Calculated properties

crystal  case  method  isotropic ¹⁴N hyperfine coupling a [MHz]  axial ¹⁴N hyperfine coupling b (A∥ = a + 2b) [MHz]  quadrupole coupling eQVzz/h of ¹⁴N [MHz]  net spin on the atom (in its Voronoi cell) [electrons]  net s spin on the atom (in its PAW sphere) [electrons]  net p spin on the atom (in its PAW sphere) [electrons]
AlN  Na_Al, charge +1, spin 3/2, about C3v symmetry, nucleus: N with 4 Al at 1.87 to 1.90 Å, 2.85 Å from the atom with the most spin, mean of 6 alike  hybrid DFT (HSE06)  1.02  0.88  -0.07  0.044  0.002  0.034